ωB97M-V//ωB97X-D3(BJ) run on gas-phase dissociative ionization e⁻ + ZrCl3(dmae) → ZrCl3 + dmae⁺ (rearranged) + 2 e⁻, dmae: 2-dimethylaminoethoxo (remark: not checked against measurements) finished: thermochemical threshold energy at 0 K = 10.29 eV
rev-vdW-DF2 run on clean wz-ZnO(10-10) surface, ordered monolayer of the carboxylic acid C13H10O2 (R-COOH → RCOO* + H*, R = biphenyl-4-yl, H* on a surface anion), molecules packed at 3.98 per nm², 2 to a cell finished: mean number of bonds to the surface = 2 per molecule, mean bond length from the molecule's O to the surface's Zn = 2.08 Å
r²SCAN+rVV10 run on Ir(111) (clean), band of the in-plane vibration of H bonded to three Ir (the higher in wavenumber of 2 such; one mode per cell) at the reacting site before the step NMe2* + H* → HNMe2 (earlier: HNMe2 dissociates at a bond to H), 1.0 nm² per periodic cell (remark: not checked against measurements) finished: infrared intensity (per cell, field normal to the surface) = 0.3 km/mol
r²SCAN run on amorphous In-Ga-Zn-O (In:Ga:Zn = 1:4:1), O atom (bonded to 1 In and 2 Ga; 3.73 Å from the defect) at interstitial H (charge +1; as a hydroxyl; nearest metals Ga at 2.4 Å, Zn at 2.5 Å, In at 2.6 Å, In at 2.8 Å and Zn at 3.4 Å) (remark: not checked against measurements; a learned potential made the glass; without the cell's charged background, about 0.2 eV higher per unit of positive charge; with the core hole its sign may differ) finished: initial-state O 1s binding-energy shift (relative to its element's mean in the defect-free film) = 0.26 eV, initial-state O 1s binding-energy shift (relative to the same atom without the defect) = 0.14 eV
HSE run on interstitial F near the interface of amorphous Al2O3 on amorphous InGaZn4O7, 3.7 Å into the amorphous Al2O3 from interface 1, bonded to 1 Al at charge +1, bonded to 2 Al at charge -1 (remark: one site in one model; a metastable level; the glass itself may hold the carrier; this method missed its lab check) finished: transition level above valence band of amorphous InGaZn4O7 (0/-1) = 0.57 eV, transition level below conduction band of amorphous InGaZn4O7 (0/-1) = 1.90 eV, transition level above valence band of amorphous Al2O3 (0/-1) = 0.64 eV, transition level below conduction band of amorphous Al2O3 (0/-1) = 4.80 eV
GGA-PBEsol run on polar o-HfO2 with 12.5% of the cations replaced by Sc and 3.12% of the O sites left vacant as compensation, (111) epitaxial film, biaxial strain of -2%, alloy modelled by one Hf28Sc4O62 SQS, spatially uniform switching by oxygen transit through the metal planes, via Pbcm (remark: the same calculation in r2SCAN+rVV10 missed its lab check; includes an atom's hop to another site; real films switch at far lower fields) finished: intrinsic coercive field from the path's steepest slope (forward) = 20.2 MV/cm, intrinsic coercive field from the path's steepest slope (backward) = 21.7 MV/cm
HSE06-D3(BJ)//r²SCAN+rVV10 run on silanol-terminated SiO2(101) in the α-cristobalite structure, αOH = 4.9 OH/nm² (single silanols only), reaction O-H* + Cr(acac)3 → O-Cr(acac)2* + Hacac (first ligand exchange), in-plane supercell area 1.63 nm² (remark: not checked against measurements) finished: desorption energy of the gaseous product = 1.31 eV
RPBE run on Pt (platinum) (space group Fm-3m, cubic), (110)[1-10] shear loading, all other σij = 0 (remark: sensitive to the electronic smearing; past the first instability in r2SCAN) finished: true shear stress (at 21% shear strain) = 3.69 GPa, true shear stress (at 22.8% shear strain) = 3.65 GPa, true shear stress (at 24.5% shear strain) = 3.45 GPa
r²SCAN run on Mo(110)–amorphous SiO2–Mo(110) junction with O added at an areal density of 1.8 nm⁻², O atom (bonded to 1 Si at 1.66 Å and 3 Mo at 2.20 to 2.33 Å; 3.7 Å from the defect's centre; 1.7 Å into the amorphous SiO2 from the electrode's outer plane) at interstitial C (0.3 Å outside the electrode's outer plane) in a stack (remark: one small model of the interface; the stack has a lower, rebuilt form) finished: Bader charge of O (ground state) = -1.50 e, gain of electrons on the atom with a core hole (in the bands within about 1 eV of the Fermi level) = -0.01
r²SCAN run on Ar diffusion along the Σ5 (310)[001] symmetric tilt grain boundary in fcc Rh (remark: this method missed its lab check; may depend on the cell's width) finished: activation energy in the easiest direction minus the bulk's = -0.65 eV, activation energy in the easiest direction minus the bulk's, plus the segregation energy = -2.75 eV
r²SCAN run on a-InZnO (In:Zn = 1:3), O atom (bonded to 2 In and 1 Zn; 2.75 Å from the defect) at interstitial H (charge -1; as H on metal; nearest metals Zn at 1.6 Å, In at 1.9 Å, Zn at 2.7 Å, Zn at 3.0 Å and Zn at 3.1 Å) (remark: such values missed their lab check; a learned potential made the glass; usually not the lowest form at this charge) finished: quadrupole coupling C_Q of ¹⁷O = 4.80 MHz, field-gradient asymmetry η = 0.06
a mean-field microkinetic model on optB88-vdW//rev-vdW-DF2 (worse than guessing on published processes) run on three-step thermal ALD of Ru on Ru(10-11) (Ru(EtCp)2 → O2 → H2), doses: 10 Pa for 2 s then 100 Pa for 10 s then 100 Pa for 10 s, with 5 s purges (remark: this model missed its lab check; the model has no sink for the precursor's carbon, so any that stays limits growth; saturation is unsure, as dense layers rebuild the surface; self-limited growth) finished: net Ru growth per cycle (200 °C) = 0.53 atoms/nm², net Ru growth per cycle (300 °C) = 1.2 atoms/nm², net Ru growth per cycle (400 °C) = 0.98 atoms/nm²
HSE06 (partly with r²SCAN force constants) + T-matrix and Boltzmann transport run on zincblende zinc monoselenide (space group F-43m, cubic), P dopant on a Zn site (P_Zn), net charge +1 per defect, number density 1 x 10^20/cm^3, scattering by free charge carriers excluded (remark: the same calculation in r2SCAN missed its lab check on dopants that give free carriers; the defect's scattering is probably a little low; from a small supercell, whose images affect the defect strongly; rough, as an atom is too loosely held to be harmonic) finished: reduction of the lattice thermal conductivity at 300 K = 60 %, added thermal resistivity at 300 K = 85 m K/kW
HSE run on rutile (titanium(IV) oxide), vanadium dopant on a Ti site, μ_tot(q = +1) = 0 μB, μ_tot(q = 0) = 1 μB (remark: depends on the cell's size) finished: mass-weighted displacement ΔQ between the charge states (+1/0) = 3.46 amu^½ Å, largest displacement of an atom between the charge states (+1/0) = 0.20 Å
harmonic transition-state theory on rev-vdW-DF2 run on decomposition of chemisorbed or physisorbed COOH to surface-bound CO2 and H on Hf/N-terminated HfN(100) (remark: this method missed its lab check on barriers) finished: log10 of the forward rate constant in s⁻¹ (200 °C) = 3.1, log10 of the forward rate constant in s⁻¹ (300 °C) = 4.8, log10 of the forward rate constant in s⁻¹ (400 °C) = 6.0, log10 of the backward rate constant in s⁻¹ (300 °C, per site at unit coverages) = -1.5
rev-vdW-DF2 run on Ta(NH3)Cp2 adsorbed on N-terminated ε-TaN(10-11) finished: Ta-N bond length within the adsorbate = 2.37 Å
r²SCAN+rVV10//rev-vdW-DF2 run on Al(iPr-amd)(CH3)2 adsorbed on Al/Cu-terminated η2-CuAl(001) (axes b < c < a), iPr-amd: N,N'-diisopropylacetamidinate (remark: the same calculation in rev-vdW-DF2 missed its lab check) finished: adsorption energy (negative if bound) = -1.31 eV, formation energy (against Al(s), CH4(g), NH3(g) and H2(g)) = 6.34 eV
HISS + one-dimensional multiphonon theory with HSE06 coupling run on α-aluminum(III) oxide (space group R-3c, rhombohedral), In dopant on an Al site (In_Al), μ_tot(q = 0) = 0 μB, μ_tot(q = -1) = 1 μB (remark: one charge is never the lowest (negative U); from an extrapolated curve; near or past the s-wave limit, so it only shows fast capture; such values missed their lab check badly, and real capture can be far faster) finished: direct multiphonon capture cross-section at 300 K (electron capture at charge 0) = 5.9e-14 cm²
detailed balance with unit sticking on rev-vdW-DF2 run on AlI3 on Al-terminated Ni2Al3(10-11) (remark: this method missed its lab check on binding energies; some starts fell apart, so it may be short-lived) finished: log10 of the desorption rate constant in s⁻¹ (200 °C) = -13.2, log10 of the desorption rate constant in s⁻¹ (300 °C) = -8.0, log10 of the desorption rate constant in s⁻¹ (400 °C) = -4.3
r²SCAN + T-matrix and Boltzmann transport run on 2H-aluminium nitride, Au dopant on an Al site (Au_Al), charge q = 0, 2S = 2, n_def = 1×10²⁰ cm⁻³, T = 300 K, BTE-RTA (remark: this method missed its lab check; leaves out scattering by the defect's spin or reorientation; rough, as its electronic state depends on the k-points) finished: phonon frequency (below which 50% of the heat is carried) = 7.3 THz, phonon mean free path (below which 50% of the heat is carried) = 40 nm
HSE run on monoclinic gallium sesquioxide, vacancy–Hf complex (V_Ga–Hf_Ga), first Ga site 4-coordinate by O, mean 1.84 Å, second Ga site 4-coordinate by O, mean 1.84 Å, spin-only moments 2 μB (charge 0) and 1 μB (charge -1) (remark: it has rearranged away from the named sites; one charge is never the lowest (negative U); the carrier changes its orbital on the way; the host also self-traps holes; such barriers missed their lab check, and real ones can be far lower) finished: Marcus capture barrier (hole capture at charge -1) = 0.08 eV
r²SCAN ΔSCF on r²SCAN+rVV10 geometries run on β-Si3N4(0001) slab terminated by 6.0 OH and 6.0 NH per square nanometer of surface, C atom (in C12H33HfN4; bonded to 3 H and C; one of 4 alike) of reacted Hf(NEtMe)4 (turned into C12H33HfN4 (with H from the slab, on O)), at a coverage of 0.67/nm² (remark: its lab check passed, but had no case like this; the surface is metastable, as it has a lower form; other products may be lower) finished: core-level C 1s binding energy (from the vacuum level of the adsorbate-free surface, calibrated to one measured line) = 290.40 eV
r²SCAN run on Nb_Ga-doped α-Ga2O3 (R-3c) at 3.12% Ga-site occupancy (1.3×10^21 cm^-3), non-SOC calculation, ordered array of neutral impurities, host at its undoped r2SCAN lattice constants (remark: the same calculation in HSE06 missed its lab check; dopant states pin the Fermi level, so the carrier count is an estimate) finished: optical effective mass along c (undoped host with as many electrons in rigid bands) = 0.308 m_e, optical effective mass perpendicular to c (undoped host with as many electrons in rigid bands) = 0.299 m_e
GGA-PBEsol run on diffusion of the interstitial F along the coincidence interface of Al3Sc(111) with Ti-terminated TiN(111), lattices matched 1:4 by surface cells, in-plane rotation 0°, TiN lattice strained to fit by -3.4% and -3.4% (remark: the same calculation in r2SCAN missed its lab check; an idealized interface) finished: migration barrier (along [10-1]) = 0.66 eV, migration barrier (along [-12-1]) = 0.66 eV, migration barrier in the easiest direction minus the bulk's = 0.16 eV, migration barrier in the easiest direction minus the bulk's, plus the segregation energy = -0.38 eV
ωB97X-D3(BJ) run on transition state for the gas-phase protolysis reaction SiBr2(OH)2 + H2O → SiBr(OH)3 + HBr, along the singlet reaction coordinate finished: H-Br distance (forming bond) = 1.94 Å, H-Br Mayer bond order (forming bond) = 0.31
RPBE run on O diffusion along the Σ5(310)[001] STGB in fcc Ag (remark: the same calculation in r2SCAN missed its lab check) finished: energy of the substitutional O above the most stable state of O there = 0.30 eV, energy of the interstitial O above the most stable state of O there = 0.00 eV
r²SCAN-D4/SMD//B3LYP-D4 run on F⁻-induced Ge-Ge bond breaking in Ge(OH)F2-GeH3 (a germanium cluster model) in water, microsolvated by 3 extra waters, 1 mol/L etchant, associative route, not the most favorable path found (remark: this method missed its lab check; the vibrations don't confirm a saddle; ωB97M-V's barriers for Ge and SiGe are far above those from measured etch rates) finished: Gibbs energy barrier at 25 °C (largest rise from the reactants or any minimum reached first) = 124.6 kJ/mol
binary-encounter-Bethe (BEB) theory on Hartree-Fock orbitals with an ωB97M-V threshold run on gaseous InMe(SiMe3), name: methyl(trimethylsilyl)indium (remark: this method missed its lab check) finished: peak total electron-impact ionization cross section = 19.9 Å²
HISS run on interstitial hydrogen in amorphous indium gallium zinc oxide (In:Ga:Zn = 5:1:6), Δμ = 0 relative to ½H2, EF = CBM, sample 7 with 162 atoms (remark: a learned potential made the glass; not checked against measurements; includes a lasting rearrangement of the glass) finished: formation energy at the most stable site (charge -1, as a hydroxyl beside two trapped electrons) = -0.71 eV
RPBE//rev-vdW-DF2 run on reaction Ti(N(CH3)2)3(Cp)* → Ti(N(CH3)2)2(Cp)* + N(CH3)2* on Si-terminated C54-TiSi2(111) precovered with 17.6 Ti per nm², slab cell with a surface area of 1.82 nm² (remark: the surface itself rearranges) finished: energy of the transition state relative to the gas-phase reactant = -0.24 eV
HSE run on interstitial O in the near-interface region of the Al2SiO5/GaN(0001) system, at 1.3 Å from interface 2 into amorphous Al2SiO5 (GaN (000-1), N face, against Al2SiO5), q = +2: bonded to 2 Al + 1 Si, q = -2: bonded to 3 Al (remark: one site in one model; one charge is only metastable; the glass itself may hold the carrier; the defect moves or rebonds away from this site; this method missed its lab check) finished: vertical level above valence band of GaN (charge +2 to +1) = 0.83 eV, relaxation energy after the vertical transition (charge +2 to +1) = 1.41 eV, mass-weighted displacement ΔQ between the charge states (+2/+1) = 3.2 amu^½ Å
RPBE run on Ge dangling bond with two Ge and one O back bonds near the Ge(001)/HfO2 interface, 0.4 Å into the Ge from interface 2, the lower (001) face of Ge against HfO2, total charge 0, reaction: Ge-H + H2O → Ge-OH + H2 (remark: one path at one site in one model; an end point may not be fully relaxed; may include a change elsewhere in the stack; the path dips below its start; not checked against measurements) finished: reaction energy (final less initial state) = -0.42 eV